According to harmonic transition-state theory on rev-vdW-DF2, the reaction MoF* + H* → Mo* + HF* on Mo(111) (remark: this method missed its lab check on barriers; the saddle is only one stage's, and another may be higher; DFT didn't follow the whole path) has a log10 of the forward rate constant in s⁻¹ (200 °C, per site at unit coverages) of -8.2, a log10 of the forward rate constant in s⁻¹ (300 °C, per site at unit coverages) of -4.4, a log10 of the forward rate constant in s⁻¹ (400 °C, per site at unit coverages) of -1.7 and a log10 of the backward rate constant in s⁻¹ (300 °C, per site at unit coverages) of 11.1.

At the harmonic transition-state theory on optB88-vdW//rev-vdW-DF2 level, the dissociation of adsorbed CH3CHCHCH2 into adsorbed CH2CHCHCH2 and H on Ir(211) (remark: the same calculation in rev-vdW-DF2 missed its lab check on barriers) shows a log10 of the forward rate constant in s⁻¹ (200 °C) of 9.0, a log10 of the forward rate constant in s⁻¹ (300 °C) of 9.7, a log10 of the forward rate constant in s⁻¹ (400 °C) of 10.1 and a log10 of the backward rate constant in s⁻¹ (300 °C, per site at unit coverages) of 4.2.

At the harmonic transition-state theory on rev-vdW-DF2 level, the reaction CH3CCH3* → CH3CCH2* + H* on Ni/Si-terminated NiSi(111) (remark: this method missed its lab check on barriers) shows a log10 of the forward rate constant in s⁻¹ (200 °C) of 5.1, a log10 of the forward rate constant in s⁻¹ (300 °C) of 6.6, a log10 of the forward rate constant in s⁻¹ (400 °C) of 7.7 and a log10 of the backward rate constant in s⁻¹ (300 °C, per site at unit coverages) of -2.2.

According to harmonic transition-state theory on optB88-vdW//rev-vdW-DF2, the surface step Al(CH3)2ClI* + Cu* ⟶ Al(CH3)ClI* + Cu(CH3)* on θ-CuAl2(001) terminated by Al (remark: the same calculation in rev-vdW-DF2 missed its lab check on barriers; the surface itself rearranges; the path may rise further; only an estimate, as no saddle converged) has a log10 of the forward rate constant in s⁻¹ (200 °C, per site at unit coverages) of 6.8, a log10 of the forward rate constant in s⁻¹ (300 °C, per site at unit coverages) of 7.8 and a log10 of the forward rate constant in s⁻¹ (400 °C, per site at unit coverages) of 8.4.

At the harmonic transition-state theory on rev-vdW-DF2 level, Mo(NH3)Cl3* → Mo(NH2)Cl3* + H* on the Mo/N-terminated β-Mo2N(001) surface (remark: this method missed its lab check on barriers) shows a log10 of the forward rate constant in s⁻¹ (200 °C) of 4.8, a log10 of the forward rate constant in s⁻¹ (300 °C) of 6.0, a log10 of the forward rate constant in s⁻¹ (400 °C) of 7.0 and a log10 of the backward rate constant in s⁻¹ (300 °C, per site at unit coverages) of -1.5.

According to harmonic transition-state theory on RPBE//rev-vdW-DF2, the dissociation of adsorbed CO2 into adsorbed CO and O on W(110) has a log10 of the forward rate constant in s⁻¹ (200 °C) of 11.8, a log10 of the forward rate constant in s⁻¹ (300 °C) of 12.1, a log10 of the forward rate constant in s⁻¹ (400 °C) of 12.3, a log10 of the backward rate constant in s⁻¹ (300 °C, per site at unit coverages) of -2.4 and a log10 of the reaction probability per collision from the gas (300 °C) of 0.0.

At the harmonic transition-state theory on rev-vdW-DF2 level, loss of one H atom from adsorbed CH3CCH to the surface, forming CH2CCH* and H*, on Si-terminated CoSi2(111) (remark: this method missed its lab check on barriers) shows a log10 of the forward rate constant in s⁻¹ (200 °C) of -1.2, a log10 of the forward rate constant in s⁻¹ (300 °C) of 1.2, a log10 of the forward rate constant in s⁻¹ (400 °C) of 3.0, a log10 of the backward rate constant in s⁻¹ (300 °C, per site at unit coverages) of 6.3 and a log10 of the reaction probability per collision from the gas (300 °C) of 0.0.

At the harmonic transition-state theory on RPBE//rev-vdW-DF2 level, the reaction Ru(cyclo[C(CHCH3)CHCHCHCH])* → Ru* + cyclo[C(CHCH3)CHCHCHCH]* on Ru/Si-terminated CsCl-type RuSi(110) shows a log10 of the forward rate constant in s⁻¹ (200 °C) of -9.7, a log10 of the forward rate constant in s⁻¹ (300 °C) of -5.7, a log10 of the forward rate constant in s⁻¹ (400 °C) of -2.9 and a log10 of the backward rate constant in s⁻¹ (300 °C, per site at unit coverages) of 6.5.